DFT results

compound & symmetry & method & product of resistivity and electron mean free path along the least favourable axis [×10⁻¹⁶ Ω m²] \\
\hline
trigonal Au-Zn compound Au$_2$Zn$_7$ & P$\bar{3}$m1, no. 164 & r2SCAN meta-GGA & 12.1 \\
tetragonal Sc-Ti-Ru compound Sc$_2$TiRu$_3$ & P4/mmm, no. 123 & r2SCAN meta-GGA & 9.81 \\